With r2SCAN, we obtain for GaV<sub>4</sub>Ge (P4/mmm, #123) (ε<sub>biax</sub> = +2% in the (001) plane) a lowest optical phonon at the zone centre (negative if imaginary) of 128.1 cm⁻¹.
Calculations on GaPd<sub>3</sub>Ca<sub>2</sub> (R-3m, #166) with HSE06 yield a lowest optical phonon at the zone centre (negative if imaginary) of 80.75 cm⁻¹.
Calculations on HfSiO4 (I41/amd) (-1% biaxial strain in the (110) plane) with PBEsol yield a lowest optical phonon at the zone centre (negative if imaginary) of 128.1 cm⁻¹.
Calculations on Y2Si2S7 (C2/m) with SevenNet-l3i5 (machine-learned potential) yield a lowest optical phonon at the zone centre (negative if imaginary) of -129.0 cm⁻¹.